Calculated properties

According to r2SCAN+rVV10, the reaction P(SiH3)3(g) → P(SiH3)2* + SiH3* (dissociative adsorption) at two neighbouring rebonded atoms at a step's foot (bare Si and bare Si) on otherwise H-covered Si(001)-2×1 with rebonded SB steps (4.73 nm² cell) (remark: not checked against measurements) has an adsorption energy before reaction (negative if bound) of -1.52 eV and a reaction energy (from the separated reactants to the product) of -2.87 eV.
According to rev-vdW-DF2//r2SCAN+rVV10, the etch step (*O)2Si(CH3)2 + HF(g) → (*O)SiF(CH3)2 + *OH (HF breaking the Si-O back bond) on a-SiO2 (4.1 Si-CH3/nm²) (at the Si that starts bonded to O at 1.64, O at 1.65, C at 1.84 and C at 1.85 Å, whose 1.65 Å bond breaks, 1.45 nm² cell) (remark: not checked against measurements; one patch of a glass that a learned potential made; one site of one small amorphous model) has an adsorption energy before reaction (negative if bound) of -0.42 eV and a reaction energy (from the separated reactants to the product, at the best site found) of -1.27 eV.
According to rev-vdW-DF2//r2SCAN+rVV10, the reaction GeH4(g) → GeH3* + H* (dissociative adsorption; GeH3 goes to the Ge atom and H to the Si atom) at the two atoms of one dimer (bare Si and bare Ge) on clean silicon (001) surface with a 2×1 reconstruction (2.36 nm² cell) (remark: not checked against measurements) has an adsorption energy before reaction (negative if bound) of -0.47 eV and a reaction energy (from the separated reactants to the product) of -1.81 eV.
At the ωB97M-V//r2SCAN+rVV10 level, the reaction O-MoO2Cl* + H2O → O-MoO2(OH)* + HCl (co-reactant's ligand exchange; following O-H* + MoO2Cl2 → O-MoO2Cl* + HCl; the grafted Mo is bonded to one O and one OH of the surface) on amorphous InGaZnO4 with 6.9 OH/nm² (1.16 nm² cell) (remark: not checked against measurements; one patch of a glass that a learned potential made) shows an adsorption energy before reaction (negative if bound) of -1.11 eV, a reaction energy (from the separated reactants to the separated products) of 0.34 eV and a reaction energy (from the separated reactants to the separated products, at the best site found) of 0.32 eV.